Computed values

## NaLi2Mg6Ga3Te12 [P1]
HSE06 results
calculated direct band gap: 1.49 eV
calculated fundamental gap including spin–orbit effects: 1.26 eV

## NaAgBeGeO4 [Pc], Li substitutional on Be
r2SCAN, against HSE06's band edges results
acceptor energy level EA measured from the top of the valence band: 1.41 eV
trap depth of the deepest defect level, relative to the nearest band edge: 1.41 eV

## filled skutterudite BaIr4As12
r2SCAN+rVV10 results
atomic volume: 18.8 A^3/atom

## Ra2Ba2O(O2)3 [Cmmm], (010) surface
r2SCAN+rVV10 results
remark: from the mean of two faces 0.6 eV apart; about 0.5 eV less on a face of like energy; the crystal distorts in a learned potential
semilocal ionization energy: 3.47 eV
semilocal electron affinity χ = E_vac − EC: 0.79 eV

## FePd5(010) surface [Cmmm]
r2SCAN results
work function φ: 4.80 eV

## Li2Mg7Zn3O11 [P4/mmm]
r2SCAN results
formation energy: -2.43 eV per atom

## Ca2Pt3O8 [R-3m]
r2SCAN results
shear modulus: 47 GPa
Young's modulus: 126 GPa

## NH4Cu3W2S8 [R3m]
HSE06+D3 results
net magnetic moment μ: 0.00 μB per atom